[rev-vdW-DF2] GaMe3 adsorbed on Pt(111), with a quarter layer of O in fcc hollows (2×2), undissociated, 0.94 molecules/nm² (remark: at best metastable, as a reacted form is lower in r2SCAN+rVV10): minimum Ga-O distance between adsorbate Ga and surface O = 2.17 Å
[r2SCAN meta-GGA] amorphous InZnO_x (In/Zn = 2/1), Zn atom (bonded to 4 O at 1.96 to 2.03 Å), quenched structure 8, no defects (remark: such values missed their lab check; a learned potential made the glass): QCC C_Q for Zn-67 = 11.9 MHz, asymmetry parameter η of the electric field gradient tensor = 0.56
[HSE06 hybrid DFT] m-ZrO2, substitutional Nb impurity at the Zr site next to a substitutional N impurity at the O site, ground-state structure at each charge state q (remark: the pair may not be bound; not checked against measurements): relaxation volume in charge state -2 with the Fermi level at the valence band maximum = 3.4 Å3, defect relaxation volume in charge state -2 at EF = E_CBM = 4.5 Å3
[r2SCAN meta-GGA] amorphous InGaO_x (In/Ga = 3/1), O atom (neighbours Ga at 1.86 Å (which has 4 O), In at 2.07 Å (6 O), In at 2.09 Å (6 O); 2.92 Å from the defect) at an O vacancy (charge +2; the missing O was bonded to 4 In; nearest metals In at 2.5 Å, In at 2.6 Å, In at 2.7 Å, In at 2.8 Å and Ga at 2.9 Å) (remark: not checked against measurements; a learned potential made the glass; without the cell's charged background, about 0.2 eV higher per unit of positive charge; with the core hole its sign may differ): O 1s binding energy shift in the initial-state approximation, relative to the O mean in the pristine film = -0.25 eV, initial-state O 1s core-level shift (CLS) from the same atom's binding energy in the pristine structure = -0.63 eV
[r2SCAN meta-GGA] amorphous InGaO_x (In/Ga = 1/1), In atom (bonded to 5 O; 2.65 Å from the defect) at interstitial H (charge +1; as a hydroxyl; nearest metals Ga at 2.5 Å, In at 2.6 Å, In at 2.9 Å, Ga at 3.1 Å and Ga at 3.2 Å) (remark: such values missed their lab check, which had only other elements; a learned potential made the glass): nuclear quadrupole interaction constant C_Q(¹¹⁵In) = 253 MHz, asymmetry parameter η of the electric field gradient tensor = 0.25
[harmonic transition-state theory on RPBE//rev-vdW-DF2] reaction Cu(acac)* → Cu(CH3C(O)CHC(CH2)O)* + H* on Al/Cu-terminated η2-CuAl(001) (axes b < c < a), acac: acetylacetonate: 200 °C forward rate constant, log10(k/s⁻¹) = 4.7, 300 °C forward rate constant, log10(k/s⁻¹) = 6.2, 400 °C forward rate constant, log10(k/s⁻¹) = 7.3, log10 of the reverse rate coefficient in s⁻¹ per surface site at 300 °C, for unit coverages of the reacting species = 2.9
[LAK on r2SCAN geometries] amorphous In-Ga-Zn oxide (In:Ga:Zn = 1:4:1), O atom (bonded to 1 In, 1 Ga and 1 Zn; 3.86 Å from the defect) at an O vacancy (charge +2; the missing O was bonded to 2 Ga and 1 Zn; nearest metals Ga at 1.9 Å, Zn at 2.1 Å, Ga at 2.6 Å, Ga at 3.4 Å and Ga at 3.4 Å) (remark: such values missed their lab check; a learned potential made the glass; includes a lasting rearrangement of the glass): ¹⁷O quadrupolar coupling constant C_Q = 5.30 MHz
[DFT (PBEsol)] Co (space group Fm-3m), Y on Co's site: local magnetic moment on the solute atom = -0.2 μ_B, change in total magnetic moment due to the defect = -4.6 μ_B
[DD-RSH-CAM] orthorhombic Sb2Se3 (space group Pnma), interstitial W (remark: a lower state may be missing; a charge may not be stable; a further charge may be stable; this method missed its lab check): highest stable charge state = 6 e, lowest charge state that is stable = -4 e
[binary-encounter-Bethe (BEB) theory on G0W0 levels//ωB97X-D3(BJ)] gaseous TiF2(NH3), name: amminedifluorotitanium (remark: not checked against measurements): total electron-impact ionization cross section at 8 eV = 0.259 Å², total electron-impact ionization cross section at 10 eV = 0.605 Å², total electron-impact ionization cross section at 12 eV = 0.897 Å², total electron-impact ionization cross section at 15 eV = 1.61 Å², total electron-impact ionization cross section at 20 eV = 3.35 Å², total electron-impact ionization cross section at 30 eV = 6.06 Å²
[DFT (PBEsol)] Pca2₁ HfO2 with 6.25% Y on cation sites, compensated by vacancies on 1.56% of O sites, biaxially strained (-1%) (001) film, single Hf30Y2O63 SQS, coherent polarization reversal, O-crossing path through Pbcm (cation planes traversed) (remark: the same calculation in r2SCAN+rVV10 missed its lab check; real films switch at far lower fields): Ec (intrinsic, max. path slope, forward) = 19.8 MV/cm, backward-switching intrinsic Ec, from the steepest gradient of the energy–polarization path = 19.6 MV/cm
[r2SCAN meta-GGA] hafnium zirconium oxide (HfZrO4) (space group No. 7), substitutional La impurity at the Hf site next to a substitutional C impurity at the O site, polar orthorhombic phase, Hf and Zr in alternate (001) planes, charge -1, on the O site with 2 Hf at 2.12 to 2.24 Å and 2 Zr at 2.15 to 2.26 Å, atom: Hf with 6 O at 2.02 to 2.26 Å and 1 C at 2.13 Å, 2.1 Å from the defect: ground-state q_Bader(Hf) = 2.50 e, Bader charge difference Δq of Hf (defective minus pristine crystal) = -0.16 e